Q: What does harmonic transition-state theory on optB88-vdW//rev-vdW-DF2 give for the reaction HCOOH* → COOH* + H* on Ru(0001) precovered with 2.9 tmm per nm² (1.02 nm² cell, tmm: trimethylenemethane) (remark: the same calculation in rev-vdW-DF2 missed its lab check on clean surfaces' barriers; the barrier may be far too high, as the top wasn't joined to the reactant; any barrier to entering the layer is left out; no saddle, as the path falls straight to the products)?
A: The log10 of the reactive sticking coefficient at 300 °C, neglecting site blocking by the layer is -5.4.

Q: What does harmonic transition-state theory on optB88-vdW//rev-vdW-DF2 give for (CH3)3CNH2* → CH3C(CH2)(CH3)NH2* + H* on Ir(111) precovered with 2.9 CH2CHCH2/nm² (in-plane cell area 1.03 nm²) (remark: the same calculation in rev-vdW-DF2 missed its lab check on clean surfaces' barriers; any barrier to entering the layer is left out; may be too fast, as any rise to the separated fragments isn't counted)?
A: The log10 of the reactive sticking coefficient at 300 °C, neglecting site blocking by the layer is -2.6.

Task: estimate the harmonic transition-state theory on RPBE//rev-vdW-DF2 result for the reaction HCOOH* → HCO* + OH* on Rh(111) precovered with 1.3 (Cp) per nm² (1.57 nm² cell) (remark: any barrier to entering the layer is left out).
Answer: log10 of the reactive sticking coefficient at 300 °C, neglecting site blocking by the layer -10.3

Q: What does harmonic transition-state theory on optB88-vdW//rev-vdW-DF2 give for (CH3)3CNH2* → (CH3)3CNH* + H* on Mo(110) precovered with 3.6 PF3/nm² (in-plane cell area 1.12 nm²) (remark: the same calculation in rev-vdW-DF2 missed its lab check on clean surfaces' barriers; any barrier to entering the layer is left out; may be too fast, as any rise to the separated fragments isn't counted)?
A: The log10 of the reactive sticking coefficient at 300 °C, neglecting site blocking by the layer is 0.0.